Computed values

Q: What does DFT (PBEsol) give for Cu_{Rh} in FeIr9Rh2 (P4/mmm) (substituted fraction x = 1/8) (remark: doubtful)?
A: The net spin moment of the cell is 7.988 μB.

Q: What does r²SCAN+rVV10 give for Na_{Mo} (6-fold site) in β′-molybdic oxide (P21/c) (substituted fraction x = 1/8)?
A: The net spin moment of the cell is 5 μB and the largest spin moment on one atom is 1.372 μB.

Q: What does DFT (r2SCAN) give for La substituting for Ta in Zn3Ta2O8 (C2/c) (1 in 4)?
A: The net spin moment of the cell is 2 μB and the largest spin moment on one atom is 0.591 μB.

Q: What does DFT (PBEsol) give for P_{Bi} in rhombohedral bismuth iron oxide (substituted fraction x = 1/8)?
A: The net spin moment of the cell is 0.000 μB and the largest spin moment on one atom is 3.556 μB.